First-principles data

- orthorhombic Ta₃B₄ [Immm], tin replacing tantalum (Sn_Ta) (7-fold site), 1 in every 15 substituted: r2SCAN meta-GGA substitution energy 5.5 eV
- orthorhombic Rh₂LaP₂ [Cmme], hafnium replacing lanthanum (Hf_La), 1 in every 6 substituted: r²SCAN+SOC substitution energy 2.1 eV
- C11b Cr2Al [I4/mmm], Ag substituting for Cr, 1 in 18: r2SCAN meta-GGA substitution energy 1.4 eV
- monoclinic Cu₃Pd₂ [C2/m], lithium replacing palladium (Li_Pd), 1 in every 12 substituted: MACE-MPA-0 (machine-learned potential) substitution energy -0.4 eV
- A15 PdV₃, cadmium replacing vanadium (Cd_V), 1 in every 24 substituted: BEEF-vdW (remark: doubtful: it includes the strain energy of another functional's geometry) substitution energy 1.0 eV
- hexagonal GeSi₂ [P6₃/mmc], gallium replacing germanium (Ga_Ge), 1 in every 12 substituted: rSCAN (remark: doubtful: it includes the strain energy of another functional's geometry) substitution energy 0.2 eV
- monoclinic Ir₃Ru₃W₂ [Pm], silver replacing iridium (Ag_Ir) (site 3 of 3), 1 in every 12 substituted: PET-OMat-S (machine-learned potential) substitution energy 2.4 eV
- hexagonal AlB₂ [P6/mmm], silicon replacing aluminum (Si_Al), 1 in every 8 substituted: SevenNet-0 (machine-learned potential) substitution energy 2.0 eV
- Nb2MoSe2Te4 [P3m1], Sb substituting for Te (site 3 of 4), 1 in 16: r²SCAN+SOC (remark: doubtful: it includes the strain energy of another functional's geometry) substitution energy 1.0 eV
- Ti3IrPdIn3 [P-6], Mn substituting for Ti, 1 in 9: DFT-LDA (remark: doubtful: it includes the strain energy of another functional's geometry) substitution energy 1.8 eV
- Zr6PtPd [Pm-3], Ti substituting for Zr, 1 in 24: r²SCAN+SOC (remark: doubtful: it includes the strain energy of another functional's geometry) substitution energy 0.1 eV
- orthorhombic MgFr₂S₂ [Ibam], tellurium replacing sulfur (Te_S), 1 in every 12 substituted: r2SCAN meta-GGA substitution energy 0.7 eV
- trigonal Ta₂N [P3̄1m], tungsten replacing tantalum (W_Ta), 1 in every 18 substituted: r²SCAN+SOC substitution energy 1.5 eV
- In6N2PAs3 [P1], C substituting for As (site 2 of 3), 1 in 6: HSE06 hybrid DFT substitution energy 3.5 eV
- NiGa2O4 [Imma], P substituting for O (next to 3 Ga and 1 Ni), 1 in 16: r2SCAN meta-GGA (remark: not the ground state) substitution energy 6.1 eV
- cubic FeInF₃ [Pm3̄m], mercury replacing indium (Hg_In), 1 in every 8 substituted: r²SCAN+rVV10 (remark: doubtful: the cells may be in different spin or electronic states, so their differences needn't come from the stated change) substitution energy -0.8 eV